Crystal  Space group  Method  Net moment [μB per atom]
Ba2SiSe4  Pnma  HSEsol  0.00
HgO$_5$TeTl$_3$  P$\bar{1}$  r2SCAN+rVV10  0.00
CuLi$_2$Mn$_3$P$_3$  P$\bar{4}$m2  r2SCAN  0.00
Lu2NCl3  P21/m  HSE06  0.00